RPBE + harmonic transition-state theory on rescaled rev-vdW-DF2 geometries and vibrations predicts that inward migration of hydrogen at the Al/Ru-terminated (110) surface of RuAl (weakest-bound adatom at 10.5 H/nm² coverage (8 per cell), other adatoms staying on the surface, most stable surface site → most stable site within 2.15 Å below the surface, tunneling neglected) (remark: not checked against measurements) has a log₁₀ rate constant (s⁻¹) at 200 °C of 2.3, a log₁₀ rate constant (s⁻¹) at 300 °C of 4.2 and a log₁₀ rate constant (s⁻¹) at 400 °C of 5.5.
PBEsol on r²SCAN+rVV10 geometries predicts that a freestanding (0001)-oriented film of wurtzite AlN (P63mc, 7 cation layers thick) (p(2×2), +P face capped with 3 OH⁻ and −P face with 3 H⁺, 1 Lu on Al sites per 33 Å², dopants in the top cation layer of the +P face) (remark: the same calculation in r2SCAN+rVV10 missed its lab check; includes a lasting rearrangement of the host) has a segregation energy of Lu from the film's middle, negative if favorable of -2.729 eV per Lu.
r²SCAN on r²SCAN+rVV10 geometries gives the reaction Si-O + HCl → Si-Cl + H-O of one molecule with one Si-O bond in low-density amorphous form of SiO<sub>2</sub> (attack on Si bonded to 4 O, cleaving one 1.64 Å bond to O that bridges 2 Si at 134°, site chosen for low product energy) (remark: barely checked against measurements; the glass is a bond-switching model; probably about 0.2 eV too low, to judge by coupled cluster on molecules) a transition state energy E<sub>TS</sub> (referenced to the free gas and pristine glass) of 1.14 eV and an activation energy E<sub>a</sub> from the lowest-energy pre-reaction state at the bond of 1.27 eV.
HSE06-D3(BJ)//r²SCAN+rVV10 with a ωB97M-V cluster correction predicts that the etch step (*Si)2SiH2 → the surface without it + SiH2(g) (SiH2 leaving; once the site has reacted with 1 H2) on dimerized Si<sub>0.5</sub>Ge<sub>0.5</sub>(100)-(2×1) with all dimer atoms singly capped by hydrogen (Si site with initial bond lengths Si–H 1.49 and 1.49 Å, Si–Si 2.35 and 2.35 Å, cleavage of the 2.35 Å bond, 1.22 nm² surface cell) (remark: r2SCAN+rVV10 missed its lab check on desorption; one random arrangement of the alloy) has a reaction energy to separated products of 4.85 eV.
HSE06 on r²SCAN+rVV10 geometries predicts that the α-PbO<sub>2</sub> form of TiO<sub>2</sub> co-doped on the Ti sublattice with 2 Al and 1 Mo per 16 formula units (stress-free, lowest-energy arrangement identified) (remark: the same calculation in r2SCAN+rVV10 missed its lab check; these methods wrongly put other TiO2 phases below rutile; the α-PbO2-type cell's phonons weren't tested) has an E − E<sub>rutile</sub> of 2.6 meV per formula unit.
LDA on r²SCAN+rVV10 geometries predicts that a freestanding (100)-oriented ZrO<sub>2</sub> thin film 6 cation layers thick, cut from the ferroelectric orthorhombic Pca2_1 phase (polar along c, 1×2 lateral cell, bare faces, 1 Be for Zr with 1 O vacancy per 51 Å², dopants in the innermost layers) (remark: not checked against measurements; the doped film is only metastable; includes a rearrangement of a face) has a dopant solution energy per Be atom, wurtzite BeO consumed and monoclinic ZrO<sub>2</sub> released of 2.290 eV per Be and a doping-induced change in vacuum-level offset (absolute value) of 0.19 eV.
ωB97M-V/SMD//B3LYP-D4 with 12 explicit outer waters gives [TaO(C<sub>6</sub>H<sub>4</sub>NO<sub>2</sub>)(OH)<sub>3</sub>]⁻(aq) (octahedral, singlet, ligand bound by 1 carboxyl O and 1 ring N; ligand, in any protonation state: picolinate) a total IAO charge of the explicit outer hydration shell of -0.26 e.
harmonic transition-state theory on r²SCAN+rVV10//rev-vdW-DF2 gives the reaction Zr(CH3)2(Cp)* → Zr(CH3)2* + (Cp)* on Al-terminated D023-ZrAl3(110) (remark: the same calculation in rev-vdW-DF2 missed its lab check on barriers; a much lower path may exist; DFT didn't follow the whole path) a base-10 logarithm of the forward reaction rate constant in s⁻¹ at 200 °C of -7.7, a base-10 logarithm of the forward reaction rate constant in s⁻¹ at 300 °C of -3.9, a base-10 logarithm of the forward reaction rate constant in s⁻¹ at 400 °C of -1.2 and a log10(k<sub>rev</sub>/s⁻¹) at 300 °C, per site at unit coverages of 1.2.
binary-encounter-Bethe (BEB) theory on G0W0 levels//ωB97X-D3(BJ) gives gaseous AlCl2(OEt) (name: dichloro(ethoxo)aluminium) (remark: not checked against measurements) an incident electron energy at maximum ionization cross section of 73 eV.
r²SCAN-D4/SMD//B3LYP-D4 with no outer waters gives the aqueous conversion of [Ce(HSO4)(H2O)8]³⁺ (tricapped trigonal prismatic, singlet, ligand bound by 1 sulfuryl O, protonated at sulfuryl O) to [Ce(HSO4)(H2O)7]³⁺ (square antiprismatic, singlet, ligand bound by 1 sulfuryl O, protonated at sulfuryl O) (balanced by liquid water; ligand, in any protonation state: sulfate) (remark: not checked against measurements) a standard-state Gibbs free energy change (25 °C) of -7.9 kJ mol⁻¹.
LAK on r²SCAN geometries gives a Zn atom (bonded to 4 O; to 5 O without the defect; 2.26 Å from the defect) at an O vacancy holding one H (charge +1; as H on metal; the missing O was bonded to 2 Ga and 1 Zn; nearest metals Ga at 1.9 Å, Ga at 1.9 Å, Zn at 2.3 Å, Zn at 3.6 Å and Zn at 3.7 Å) in amorphous InGaZnO_x (In/Ga/Zn molar ratio 1/4/1) (remark: such values missed their lab check; a learned potential made the glass) an electric quadrupole interaction constant C_Q(⁶⁷Zn) of 23.8 MHz.
HSE06 predicts that aluminum substituting for gallium near the interface of amorphous Al<sub>2</sub>O<sub>3</sub> on amorphous InGaZnO<sub>4</sub> (0.3 Å from interface 2 in a-InGaZnO<sub>4</sub>, coordinated by 5 O) (remark: one site in one model; involves a charge at which the stack's own anions bond to each other; not converged with the cell's size; this method missed its lab check) has an effective correlation energy U_eff at charge state +1 of -0.28 eV.
DD-PBE0 on HSE06 geometries predicts that Al<sub>Si</sub>–V<sub>O</sub> in hafnium(IV) silicate (space group I4<sub>1</sub>/amd) (charge 0, spin 1/2, about Cs symmetry, nucleus: Hf with 7 O at 2.05 to 2.24 Å, 3.64 Å from the atom with the most spin) has an atomic spin population (Voronoi partitioning) of 0.164 electrons.
r²SCAN+rVV10 gives an isolated In adatom on single-layer WSe<sub>2</sub> a shortest adatom–Se bond length at the saddle point of the hop with the lowest activation energy of 2.97 angstrom, a perpendicular height at the transition state for the most favourable hop, referenced to the clean surface's highest atom of 2.50 angstrom, a Bader charge at the transition state of the lowest-barrier hop of 0.50 e and a Hirshfeld spin moment (absolute value) of the diffusing adatom at the top of the lowest hopping barrier of 0.29 μB.
LAK on r²SCAN geometries gives an O atom (bonded to 1 In and 3 Zn; 3.05 Å from the defect) at an O vacancy (charge 0; the missing O was bonded to 3 In and 1 Zn; nearest metals In at 2.2 Å, In at 2.3 Å, Zn at 2.4 Å, Zn at 3.2 Å and Zn at 3.2 Å) in amorphous In-Ga-Zn oxide (In:Ga:Zn = 2:1:3) (remark: such values missed their lab check; a learned potential made the glass; it may ionize in a larger cell; includes a lasting rearrangement of the glass; the sign means little, as η is near 1) a ¹⁷O quadrupolar coupling constant C_Q of -1.24 MHz.
rev-vdW-DF2 predicts that the conversion of surface-bound Al(CH<sub>3</sub>)<sub>3</sub>Cl and MoCl<sub>4</sub> into surface-bound Al(CH<sub>3</sub>)<sub>2</sub>Cl and Mo(CH<sub>3</sub>)Cl<sub>4</sub> on Mo(111) (remark: this method puts whole depositions too far uphill) has a reaction energy at infinite separation of the adsorbed species of -1.58 eV.